DFT results

## orthorhombic CaMg₂Se₃ [Immm]
r²SCAN results
harmonic average of the effective mass of holes over crystal directions: 0.444 m0

## monoclinic TlInPbBr₂I₂ [Cm]
PET-MAD-S 1.6 (machine-learned potential) results
incompressibility: 15 GPa

## tetragonal Ba₂ScO₃F [P4/nmm], -1.6% uniaxial strain along [001]
HSE results
calculated lowest direct bandgap: 5.314 eV
E_strain: 1.364 meV per atom
longitudinal stress in uniaxial tension (+) or compression (−): -1.661 GPa

## rhombohedral WRu₃Ge₄ [R3]
DFT-LDA results
calculated band gap Eg: 0.00 eV